First-principles data

| Compound | Symmetry | System | Functional | Remark | Result |
|---|---|---|---|---|---|
| Cu6ZnIn | Pmm2 | (001) surface | RPBE | relaxed again to a volume 8% larger than its try's | adsorption energy of H by RPBE -0.10 eV |
| Al15BC8S8 | C2 | - | r2SCANh | - | volume 14.9 Å³/atom |
| Ca4HfN4 | P-1 | - | HSE06 with spin-orbit coupling where it matters, at 300 K | - | density-of-states mass of the holes in HSE06 2.98 mₑ |
| zinc-blende AlAs | F-43m | - | r2SCAN+rVV10 | - | energy of the cheapest swap of two unlike atoms 4.67 eV |
| La11V4O26 | P-1 | - | r2SCAN | the magnetic order is undecided | net magnetic moment 0.02 μB/atom |
| N2SmU | P4/mmm | - | r2SCAN | - | shear modulus 110 GPa; Young's modulus 266 GPa |
| NO6Ta3 | Cm | - | HSE06 with spin-orbit coupling where it matters, over all directions | - | mean electron effective mass 0.89 m_e |
| Al2O4Sn | Ama2 | Zn in an interstitial position | the study of a defect (r2SCAN, against HSE06's band edges) | - | defect's formation energy in mid-gap, under the growth that favours it 2.53 eV; interstitial's formation energy in mid-gap, from its element 1.60 eV |